Compound	Symmetry	System	Theory	Remark	Result
Zr2FeIr	P4/mmm	spins parallel	DFT-LDA	-	magnetic moment 0.2 μB per atom
Ag₃AuZn	Cm	-	r2SCAN meta-GGA	-	volume 17 Å³ per atom
RbAsI4O12	C2	-	SOGGA	doubtful	electron effective mass 1.20 electron masses
tetragonal ReCsO₄	I4₁/amd	at a pressure of 2 GPa	r2SCAN0	-	calculated smallest direct gap 6.743 eV